Crystal  Symmetry  Theory  Remark  Energy of mixing from BN and AlN in the F-43m structure [meV/atom]
tetragonal AlBN₂  P4̄m2  r2SCAN  doubtful: the cell and its end members may not have kept one structure  348.8